Calculated properties

| crystal | space group | functional | remark | volume [Å³/atom] |
|---|---|---|---|---|
| Ni₃CoFe₈ | C2/m | HSE12s | doubtful | 12.7 |